## HgSO4·3H2O (space group Cc)
DFT-HSE06 results
calculated electronic band gap: 4.5 eV

## BaP3 (space group P21/c)
r2SCAN+rVV10 results
average Bader volume per Ba atom: 26.8 Å³
average Bader volume per P atom: 24.3 Å³

## Na2TcF7 (space group C2/c)
DFT-r2SCAN results
m_e* along b: 48 m_e

## CsPuSiS4 (space group P-1)
r2SCAN+rVV10 results
conduction-band density-of-states effective mass: 9.0 m_e
conduction band effective density of states N_c at 300 K: 6.8e+20 per cm³
energy offset of the next same-spin conduction band: 0.02 eV
exchange splitting between the conduction band minima of the two spin channels: 1.60 eV
effective mass (holes): 31 m_e
valence-band density-of-states effective mass: 13 m_e